First-principles data

## Cu3Au-type MnPt₃, (1 1 1) slab
r2SCAN results
remark: on (111), nearest to Pt
ETS(H₂ dissociation, r²SCAN): -0.01 eV

## ZrZn (Pm-3m), (110) surface
r2SCAN results
remark: on (110), next to Zr, at a higher saddle than the lowest, with the bond at 0.89 Å
ETS(H₂ dissociation, r²SCAN): -0.23 eV

## Ta₆Mo₅Fe (Immm), (0 0 1) slab
r2SCAN results
remark: on the TaMo side of (001), next to Mo
ETS(H₂ dissociation, r²SCAN): -0.51 eV

## SrGa2 (P6/mmm), (0001) surface
r2SCAN results
remark: on the Sr side of (0001), next to Sr
ETS(H₂ dissociation, r²SCAN): 0.00 eV
energy of dissociatively adsorbed H₂ with adjacent fragments, using the r²SCAN functional: -1.47 eV

## AgCuGeSe₃ (Cc), (0 1 0) slab
r2SCAN results
remark: on (010), next to Ge and Se, at a higher saddle than the lowest, with the bond at 1.05 Å
ETS(H₂ dissociation, r²SCAN): 1.11 eV

## Mn₅Ge₃ (P6₃/mcm), (101̄2) slab
r2SCAN results
remark: on (10−12), next to Mn
ETS(H₂ dissociation, r²SCAN): 0.30 eV